Calculated properties

1. Nb10Mo [C2/m], neutral Nb vacancy (site 2 of 5), 33-atom cell, Nb-rich: r²SCAN defect formation enthalpy ΔH<sub>f</sub> 3.1 eV
2. NaAcFeH<sub>6</sub> [P3m1], neutral Na monovacancy, pure-element reservoirs, 54-atom supercell: MS0 (remark: doubtful: it includes the strain energy of another functional's geometry) defect formation enthalpy ΔH<sub>f</sub> 2.0 eV
3. SrCuGe [P6<sub>3</sub>/mmc], neutral antisite Ge on the Cu sublattice, pure-element reservoirs, 24-atom supercell: r²SCAN defect formation enthalpy ΔH<sub>f</sub> -1.2 eV
4. Au<sub>2</sub>Ag<sub>5</sub>Al [Pbam], neutral Au monovacancy, pure-element reservoirs, 32-atom supercell: r2SCAN+D3(BJ) defect formation enthalpy ΔH<sub>f</sub> 1.2 eV